Calculated properties

| compound | system | functional | remark | effective two-electron correlation energy (U_eff) [eV] |
|---|---|---|---|---|
| interstitial O in loosely packed, low-density amorphous InGaZnO4 (4.75 g/cm³) | site of a peroxide dumbbell at defect charge 0, one O lying 1.90 and 1.95 Å from two Ga atoms, its partner 2.07 Å from Zn and 2.33 Å from In | HSE06 | a learned potential made the glass; not checked against measurements, and a related check on crystals missed; a single hole may be bound too weakly; one site in one model | -0.36 |